CaCu2Ga3 in P6/mmm, No. 191, Ga_{Cu}^{×}, 36-atom supercell
functional: r2SCAN
DOS within ~0.4 eV of E_F: 0.235 states/eV per atom

Rh3Al4(10-11) in R-3m, No. 166, 10.7 Å slab
functional: vdW-DF3-opt1
remark: doubtful: it includes the strain energy of another functional's geometry
surface energy σ: 2.07 J m-2

Ba4IrCuZn2 in P-6m2, No. 187, V_{Cu}^{×}, 32-atom cell, μ_i = μ_i(pure element)
functional: r2SCAN+SOC
remark: doubtful: it includes the strain energy of another functional's geometry
E_f: 0.51 eV

Ta4WC2N3 in P3m1, No. 156, V_{W}^{×}, 40-atom supercell
functional: r2SCAN
DOS within ~0.4 eV of E_F: 0.372 states/eV per atom

MgRh4Zn3 in R-3m, No. 166, Rh_{Mg}^{×}, 32-atom supercell
functional: HSE06
DOS within ~0.4 eV of E_F: 0.462 states/eV per atom

In2Ga3P2Sb3 in Cm, (010) surface, 8.5 Å film
functional: HISS+SOC
theoretical direct gap E_g,dir: 1.802 eV

Mo3Cr(110) in P4/mmm, No. 123, 6.5 Å slab
functional: HSE06
theoretical bandgap: 0.00 eV

Fe2Co5RuGa8 in I4/mmm
functional: r2SCAN
remark: doubtful
magnetization M: 0.42 Bohr magnetons per atom

CaNi4AsP2 in P4/mmm, No. 123, P_{As}^{×}, 32-atom cell, μ_i = μ_i(pure element)
functional: MACE-MPA-0 (machine-learned potential)
E_f: -0.69 eV

Ti3Nb2C4 in C2/m
functional: LDA
remark: doubtful: it includes the strain energy of another functional's geometry
formation energy from the elements: -0.86 eV per atom

NaLuSe2(11-20) in R-3m, No. 166, 6.0 Å slab
functional: r2SCAN+SOC
surface energy σ: 0.90 J m-2

Y4PdAg2Ga(10-10) in R-3m, No. 166, 5.8 Å slab
functional: HISS
DOS within ~0.2 eV of E_F: 0.686 states/eV per atom

V5RhPt4 in P4/mmm, No. 123
functional: PBEsol
formation energy from the elements: -0.54 eV per atom

Ba2Sr2Zn3F14 in P3, No. 143
functional: B3PW91
theoretical bandgap: 7.52 eV

CaTaNO2 in I4/mcm, No. 140, V_{N}^{×}, 40-atom cell, μ_i = μ_i(pure element)
functional: r2SCAN
E_f: 3.53 eV

CoTeO3(100) in Pnma, No. 62, 12.0 Å slab
functional: HSE06
remark: not the ground state
mean nearest-neighbour distance: 1.939 Å
z_max − z_min of the slab's atomic positions: 10.88 Å
shortest interatomic distance: 1.887 Å